DFT results

W2ZnSe4 (Fd-3m) by r2SCAN → atomic volume 20.9 Å3/atom